Computed values

At the r2SCAN level, tetragonal Pt2Sc (I41/amd) shows a net spin moment of 0.0 μ_B/atom.